Simulation summary

Sc2InBN4 [R3m] by DFT-r2SCAN => conduction-band effective mass 0.40 m₀
Sc$_5$GaN$_6$ (scandium gallium nitride) [P2/m] by DFT-r2SCAN => conduction-band effective mass 0.28 m₀
In3GaTeSeS2 [Pm] by EV93 => conduction-band effective mass 0.41 m₀
ordered Cd$_{0.5}$Zn$_{0.5}$Se$_{0.75}$Te$_{0.25}$ [Cm] by HSEsol => conduction-band effective mass 0.11 m₀
YAgGe$_2$S$_4$ [P2/m] by DFT-PBEsol (remark: doubtful: the gap is so narrow that the bands may be inverted) => conduction-band effective mass 0.60 m₀
In$_3$Ga$_2$Al$_2$As$_7$ (indium gallium aluminum arsenide) [I-4m2] by DFT-PBEsol (remark: doubtful: the gap is so narrow that the bands may be inverted) => conduction-band effective mass 0.03 m₀
ordered In$_{0.8}$Ga$_{0.2}$P$_{0.8}$As$_{0.2}$ [Imm2] by DFT-r2SCAN => conduction-band effective mass 0.07 m₀
IrSiSe [P2$_1$/c] by GAM => conduction-band effective mass 0.37 m₀
intermetallic LiTiPdGa [F-43m] by DFT-PBEsol => conduction-band effective mass 2.44 m₀
intermetallic TiAuIn [F-43m] by WC => conduction-band effective mass 0.57 m₀
Ca$_2$SnS$_3$ (calcium tin sulfide) [P-3m1] by DFT-r2SCAN => conduction-band effective mass 0.36 m₀
Ca$_2$SCl$_2$ [R-3m] by r²SCAN+D3(BJ) => conduction-band effective mass 0.80 m₀